First-principles data

At the DFT (r2SCAN) level, Ba₃(O₂)₄ [I4/mmm, no. 139] shows a K0 of 48 GPa.
According to DFT (r2SCAN), Cu3AsTe4 [P63mc] has a crystal density of 6.10 g/cm³, a ΔE vs. competing phases of 18 meV per atom, an E_coh of 3.01 eV/atom and a DOS at EF of 0.33 per eV per atom.
At the r²SCAN+rVV10 level, NdCuTe₂ [P2₁/c, no. 14] shows a crystal density of 7.17 g/cm³ and a ΔE vs. competing phases of 35 meV per atom.
At the hybrid DFT (HSE06) level, Ag₃TaTe₂Se₂ [F-43m, no. 216] shows a calculated VBM–CBM gap of 2.10 eV.